{"compound": "hydrogen interstitial in melt-quenched amorphous InGaZnO4 (270 K/ps)", "system": "EF at CBM, ½H2 as reference state, 168-atom structure no. 4", "method": "HSE06 hybrid DFT", "remark": "a learned potential made the glass; the activation energy is too high, to judge by measurements; the highest saddle's energy is only estimated", "lowest formation energy plus long-range migration barrier (charge +1) [eV]": 0.22}